Calculated properties

Formula; Space group; Case; Theory; Result
fcc titanium; -; +1.6% axial strain along [110] at fixed cross-section; GGA-PBEsol; "average nearest-neighbor distance ⟨dNN⟩ 2.867 Å; shortest bond length from Ti to its first coordination sphere 2.867 Å; longest Ti bond length in the first coordination shell 2.913 Å"
Fe2PbGeI2; -; 2D form; GGA-PBE; "average nearest-neighbor distance ⟨dNN⟩ 2.670 Å; vertical distance between the top and bottom atoms 8.969 Å; unit cell dimension a 3.712 Å; ⟨d⟩ from the Fe site to its 6 NNs 2.703 Å"
cubic Rb3Bi; -; +1.5% axial strain along [111] at fixed cross-section; r²SCAN; "average nearest-neighbor distance ⟨dNN⟩ 3.903 Å; shortest bond length from Bi to its first coordination sphere 3.902 Å; longest Bi bond length in the first coordination shell 3.962 Å"
LiBiO3; R-3c; -3% biaxial strain in the (0001) plane, other dimensions held; GGA-PBEsol; "average nearest-neighbor distance ⟨dNN⟩ 1.879 Å; shortest bond length from Li to its first coordination sphere 1.829 Å; longest Li bond length in the first coordination shell 1.829 Å"
molybdenum trioxide (MoO3); -; 2D form, +1.2% in-plane biaxial strain; GGA-PBEsol; "average nearest-neighbor distance ⟨dNN⟩ 1.763 Å; vertical distance between the top and bottom atoms 6.195 Å; shortest bond length from Mo to its first coordination sphere 1.673 Å; longest Mo bond length in the first coordination shell 2.163 Å"
palladium nickel silicide PdNiSi2; Pmn2_1; under +3.6% shear between [001] and [100]; GGA-PBE; "average nearest-neighbor distance ⟨dNN⟩ 2.347 Å; shortest bond length from Ni to its first coordination sphere 2.339 Å; longest Ni bond length in the first coordination shell 2.877 Å"
ordered Hf0.5Ti0.5O2; Cm; +2% axial strain along [010] at fixed cross-section; GGA-PBE; "average nearest-neighbor distance ⟨dNN⟩ 1.920 Å; shortest bond length from O to its first coordination sphere 1.740 Å; longest O bond length in the first coordination shell 2.366 Å"
CoNi2Al intermetallic; R-3m; same cell size and shape as CoCu2Al; GGA-PBEsol; "average nearest-neighbor distance ⟨dNN⟩ 2.546 Å; ⟨d⟩ from the Ni site to its 12 NNs 2.569 Å"
ScBN2; P-6m2; on the lattice of AlBN2; rev-vdW-DF2; "average nearest-neighbor distance ⟨dNN⟩ 1.745 Å; ⟨d⟩ from the Sc site to its 3 NNs 1.831 Å"
Ni3Ag3Sn2 intermetallic; Pmm2; same cell size and shape as Ni3Pd3Sn2; GGA-PBEsol; "average nearest-neighbor distance ⟨dNN⟩ 2.608 Å; ⟨d⟩ from the Ag site to its 12 NNs 2.732 Å"
Mg2SnGeO6; R3; on the lattice of Mg2TiGeO6; GGA-PBE; "average nearest-neighbor distance ⟨dNN⟩ 1.948 Å; ⟨d⟩ from the Sn site to its 6 NNs 2.072 Å"
nickel oxide (NiO); -; 2D form, +2% in-plane biaxial strain; GGA-PBE; "average nearest-neighbor distance ⟨dNN⟩ 1.953 Å; vertical distance between the top and bottom atoms 0.000 Å; shortest bond length from O to its first coordination sphere 1.953 Å; longest O bond length in the first coordination shell 1.953 Å"